Computed values

Within HSE06, an Ag dopant on a Mg site in Mg4CuGa in I422 (1-in-16 replacement) is found to have a density of states within about 0.4 eV of the Fermi level of 0.310 states/eV per atom.

Within optB88-vdW, V substituting for W (next to 2 S and 4 Se) in W3ReSSe7 in P1 (1 in 6) is found to have a density of states within about 0.4 eV of the Fermi level of 0.298 states/eV per atom.